DFT results

AlInN3Y (P-3m1), P-3m1 ordering, 0% unlike pairs by PBEsol → calculated bandgap 0.82 eV
Te4TiZn (P2/m) by r²SCAN+rVV10 → mean density of states in a window of roughly ±0.4 eV centred on E_F 0.438 states/eV per atom